{"formula": "Ca2Y", "sg": "P-3m1", "xc": "r2SCAN", "electrons per atom (filled shells, Y 4d)": 2.1, "band centre from the Fermi level (filled shells, Y 4d) [eV]": -0.64}
{"formula": "KCmSiSe4", "sg": "P2_1, monoclinic", "xc": "r²SCAN+rVV10", "electron mass (along b) [m_e]": 8.2, "electron mass (at 19° from [10−1]) [m_e]": 35}
{"formula": "Cs3Ba4C3O9F5", "sg": "P6_3mc, hexagonal", "xc": "r2SCAN", "electrons per atom (filled shells, O 2p)": 4.9, "band centre from the valence band top (filled shells, O 2p) [eV]": -2.71, "electrons per atom (filled shells, F 2p)": 5.8, "band centre from the valence band top (filled shells, F 2p) [eV]": -2.45}
{"formula": "Sr2MnPd3As4", "sg": "P-4m2", "xc": "r2SCAN", "log moment slope with log volume": 0.42, "hydrostatic bulk modulus [GPa]": 86.1}
{"formula": "KB5O7(OH)2·H2O", "sg": "P2_1/c, monoclinic", "xc": "r²SCAN+rVV10", "electron mass (along b) [m_e]": 0.53, "electron mass (at 2° from a) [m_e]": 0.56, "electron mass (at 2° from the normal to the ab plane) [m_e]": 0.64}
{"formula": "YNi4Ga8", "sg": "I4/mmm", "xc": "r2SCAN", "plasma frequency [eV]": 4.45, "rms Fermi velocity [×10⁵ m/s]": 5.80, "resistivity times mean free path [×10⁻¹⁶ Ω m²]": 15.9, "lowest plasma frequency [eV]": 4.18, "highest plasma frequency [eV]": 4.57, "resistivity times mean free path along best axis [×10⁻¹⁶ Ω m²]": 15.5}
{"formula": "YbLiSb", "sg": "Pnma, orthorhombic", "xc": "r2SCAN", "field gradient Vzz (Li) [×10²¹ V/m²]": 0.03, "field gradient Vzz (Sb) [×10²¹ V/m²]": 5.07, "field gradient's asymmetry (Sb)": 0.41, "quadrupole coupling size (Sb) [MHz]": 66.6, "highest NQR line (Sb) [MHz]": 19.4}
{"formula": "BiLaS3", "sg": "P2_1/c, monoclinic", "xc": "r²SCAN+rVV10", "theoretical least direct gap [eV]": 1.91, "theoretical band gap with spin-orbit coupling [eV]": 1.58}
{"formula": "ThCe5P6", "sg": "C2/m, monoclinic", "xc": "r2SCAN", "sizes of spin moments (with spin-orbit coupling, Ce) [μB]": 0.88, "net spin moment (with spin-orbit coupling) [μB per formula unit]": 4.61}
{"formula": "RbCs2As2Cl9", "sg": "P-3m1, trigonal", "xc": "r²SCAN+rVV10 shifted to the HSE06 gap", "refractive index at long wavelengths": 2.04, "electronic permittivity": 4.15, "refractive index at 589 nm": 2.16, "birefringence at long wavelengths": 0.003, "birefringence at 589 nm": 0.004, "Abbe number": 10}
{"formula": "KTlCrO4", "sg": "Cmcm", "xc": "r2SCAN", "distance to the next valence band [eV]": 0.62}
{"formula": "ScYBr6", "sg": "C2, monoclinic", "xc": "HSE06", "theoretical least direct gap [eV]": 4.32, "theoretical band gap with spin-orbit coupling [eV]": 4.16, "theoretical least direct gap with spin-orbit coupling [eV]": 4.27}
{"formula": "GaY2Si2", "sg": "Immm, orthorhombic", "xc": "r2SCAN", "states at the Fermi level [per eV per atom]": 0.45}
{"formula": "Na2CO3", "sg": "P63/mmc", "xc": "r2SCAN", "mean electron mass [electron masses]": 0.61}
{"formula": "Bi2AgK2Cs3", "sg": "R-3m, rhombohedral", "xc": "r²SCAN+rVV10", "nearest neighbours (Ag–Bi) [Å]": 2.76, "nearest neighbours (K–Bi) [Å]": 3.65, "nearest neighbours (Cs–Ag) [Å]": 3.72, "nearest neighbours (Cs–K) [Å]": 3.90}
{"formula": "hexagonal Li3P", "sg": "P6_3/mmc, hexagonal", "xc": "r2SCAN", "mean Bader basin volume (Li) [Å³]": 3.7, "mean Bader basin volume (P) [Å³]": 47.3}